Crystal; System; Method; Remark; QTAIM charge of the attacked Ti center [e]; net Bader charge on the departing O [e]; Bader effective charge of the N atom originating from the molecule [e]; Bader charge q(H) of the transferred atom [e]
SrTiO3 (amorphous); reaction Ti-O + NH3 → Ti-NH2 + H-O of one molecule with one Ti-O bond, at one 1.98 Å bond picked for a low transition state and for a low product, with the attacked Ti bonded to 5 O, and the leaving O to 3 Ti and 1 Sr at angles of 96°, 107° and 156° to the bond, with the molecule beside it, before it reacts; r2SCAN+rVV10; "a learned potential made the glass; other bonds change too"; 2.20; -1.35; -1.43; 0.48